Simulation summary

We ran r2SCAN ΔSCF on r2SCAN+rVV10 geometries on a surface Zn atom (bonded to 4 O; 1.2 Å below the adsorbate-free surface's top heavy atom; one of 4 alike) beside reacted SiMe3Cl (split into C3H9Si (on O) and Cl (on Zn)) on hydroxylated (0001) surface of wurtzite ZnO with 5.6 bridging OH groups per nm² (surface coverage 0.92 nm⁻²) (remark: its lab check passed, but had no case like this; the slab has an unscreened polarization field; other products may be lower) and found that its Zn 2p3/2 final-state shift vs. the substrate line is 0.29 eV.